First-principles data

At the r²SCAN level, F diffusion along the Σ11 (332)[1-10] symmetric tilt grain boundary in bcc W (remark: this method missed its lab check) shows a segregation energy from its most stable site in bulk W (negative if bound) of -3.09 eV.